Calculated properties

| crystal | symmetry | system | functional | remark | result |
|---|---|---|---|---|---|
| In₆WO₁₂ | R-3 | Oᵢ center | r²SCAN with HSE06 band edges | - | ε(+/0) − E_v 1.46 eV; donor ionization energy (+/0) 2.24 eV; ε(0/2−) − E_v 2.28 eV; E_c − ε(0/2−) 1.42 eV |
| BiScS₃ | P2₁/m | Vac_S center, at (0.73, 0.25, 0.97) on a 2e lattice site | HSE06 hybrid DFT | further charges may be stable | ε(2+/0) − E_v 0.83 eV; E_c − ε(2+/0) 0.99 eV |